Cu(100) whose terrace holds 3.9 Br atoms per nm², etch step *CuBr + *Br → CuBr2(g) (the Cu is an adatom, and takes Br from the terrace), 1.01 nm² cell by r²SCAN+rVV10 → copper-bromine distance in the transition-state geometry, for the bond that forms 3.07 Å, length of the shortest of 4 scissile Cu-Br bonds in the transition-state geometry 2.46 Å, length of the longest of 4 scissile Cu-Br bonds in the transition-state geometry 3.07 Å, minimum possible magnitude of the TS imaginary frequency 44 cm⁻¹